Calculated properties

According to PBEsol, germanium substituting for phosphorus (GeP) in a sheet of MnPTe₃ (1/6 substitution) has a DOS within ~0.4 eV of E_F of 0.468 states/eV per atom, a DOS spin polarization near E_F of 41.66 %, a net magnetic moment of the simulation cell (spin only) of 25.11 μB and a maximum atom-resolved spin moment of 3.844 μB. At the PET-OMAD-S (machine-learned potential) level, HgGa₂Te₄ (I-42m, #121) shows a cell volume per atom of 30.9 Å3/atom. According to r2SCAN+rVV10, MnNbBr₆ (P-31m, #162) has a maximum atom-resolved spin moment of 4.393 μB. At the SCAN level, Be8SbTe7 (Fmm2) (close pair) (remark: doubtful: it includes the strain energy of another functional's geometry) shows an energy change ΔE on forming the pair from isolated defects of -0.165 eV.